First-principles data

Ag2CdPbTe4 [I-42m, no. 121] / SevenNet-l3i5 (machine-learned potential) / Hill-averaged shear modulus GH 7.32 GPa / VRH Young's modulus 20.22 GPa / elastic constant C11 36.13 GPa / elastic constant C12 25.17 GPa / elastic constant C13 24.89 GPa / elastic constant C33 34.63 GPa
C3IN [P2_1/m, no. 11] / r2SCAN+D3(BJ) / volume 21.1 Å^3/atom
Al2As2BiIn [Pm, no. 6] / SOGGA11 / volume 27.0 Å^3/atom
Ga2MgO6Si [R3, no. 146] / r2SCAN meta-GGA / volume 9.2 Å^3/atom
CdGaInSe2Te2 [C2, no. 5] / r2SCAN meta-GGA / volume 31.5 Å^3/atom
FrNa2TaO4 [I-42m] / DFT (PBEsol) / lowest zone-center optical phonon frequency (negative if imaginary) 72.71 cm^-1 / mean clamped-ion dielectric constant 3.036 / directionally averaged long-wavelength refractive index 1.742 / linear birefringence (e-ray index minus o-ray index) 0.009
tetragonal BrH4N, ε_[100] = +1.5%, uniaxial / PBEsol+D3 (remark: without LO-TO splitting) / highest-frequency Γ mode without LO–TO splitting 3088 cm^-1 [measured: unstrained BrH4N (phase II, disordered cubic (CsCl type), P-43m): highest zone-centre phonon = 3135 cm⁻¹ (single crystal, 300 K, F2 N-H stretch (nu3), highest Raman-active fundamental, Raman scattering)]
Cs2PdTe2 [Immm, no. 71] / DFT (PBEsol) / lowest zone-center optical phonon frequency (negative if imaginary) 36.40 cm^-1 / mean clamped-ion dielectric constant 7.523 / directionally averaged long-wavelength refractive index 2.743
Ag2AuIn [P4mm, no. 99] / DFT-LDA (remark: doubtful) / mean Fermi speed 10.43 10⁵ m/s
Ru3W [P4/mmm, no. 123] / rev-vdW-DF2 / ΔEf 0.10 eV atom⁻¹
Ba2BrInO3 [P4/nmm, no. 129], (001) in-plane biaxial strain of -2% / evGW@r2SCAN / calculated minimum direct energy gap 4.563 eV
CdO8Zn3 [R-3, no. 148] / MACE-MPA-0 (machine-learned potential) / bulk modulus B0 131 GPa